First-principles data

When a neutral vacancy on the Zn sublattice in Ni$_{6}$Zn$_{2}$C (space group Fm$\bar{3}$m, no. 225) (36-atom supercell, referenced to the pure elements) is calculated with PBEsol, the defect formation enthalpy ΔH$_{f}$ is 2.61 eV.